Simulation summary

We ran rev-vdW-DF2 on the band of the Mo-Cl stretch of Cl bonded to Mo (one mode per cell) at the reacting site before the step O-MoCl3(OH)* + H2O → O-MoCl2(OH)2* + HCl (earlier: MoCl5 binds at O-H and loses Cl as HCl, then H2O replaces the grafted group's Cl with OH, releasing HCl) on OH-terminated α-cristobalite SiO2(101) with 4.9 single Si-OH groups per nm² (lateral cell size 1.6 nm²) and found that its mean length of the stretching bonds is 2.273 Å.

When the band of the O-H stretch of OH bonded to Hf (one mode per cell) at the reacting site after the step O-H* + O-Hf(OH)3* → (O)2Hf(OH)2* + H2O (earlier: HfCl4 binds at O-H and loses Cl as HCl, then H2O replaces the grafted group's Cl with OH, releasing HCl (three times)) on hydroxylated m-HfO2(-111) with 2.3 terminal and 2.3 bridging OH groups per nm² (lateral cell size 1.3 nm²) is calculated with r2SCAN+rVV10 (remark: the product may have lower forms), the mean length of the stretching bonds is 0.954 Å and the Cartesian force constant between the bond's two atoms (along the bond) is 53.2 eV/Å².

When the band of the antisymmetric C-H stretch of CH3 bonded to N (the lower in wavenumber of 2 such; 2 modes per cell) at the reacting site after the step N-Hf(NH2)(NMe2)2* + NH3 → N-Hf(NH2)2(NMe2)* + HNMe2 (earlier: Hf(NMe2)4 binds at N-H and loses NMe2 as HNMe2, then NH3 replaces the grafted group's NMe2 with NH2, releasing HNMe2) on (0001)-oriented β-Si3N4 with 6.0 NH2 and 6.0 NH surface species per nm² (lateral cell size 1.5 nm²) is calculated with PBEsol (remark: another conformer than in r2SCAN+rVV10; the product may have lower forms), the mean length of the stretching bonds is 1.114 Å.

When the band of the O-H stretch of hydrogen-bonded OH bonded to Ga (one mode per cell) at the reacting site after the step O-H* + Si(OEt)4 → O-Si(OEt)3* + EtOH on amorphous InGaZnO4 surface carrying 6.9 × 10¹⁴ OH/cm² (lateral cell size 1.2 nm²) is calculated with r2SCAN+rVV10 (remark: one small patch, and a learned potential made the glass; the product may have lower forms), the mean length of the stretching bonds is 0.970 Å, the Cartesian force constant between the bond's two atoms (along the bond) is 45.9 eV/Å² and the hydrogen-bond length from H to O is 2.00 Å.